Calculated properties

According to r2SCAN+rVV10, monoclinic C₃H₉N₉O (P2₁, No. 4) has a volume per atom of 8.4 Å³ per atom. At the r²SCAN level, monoclinic Ga₂Pd₄Mg (Cc, No. 9) shows a volume per atom of 15.3 Å³ per atom.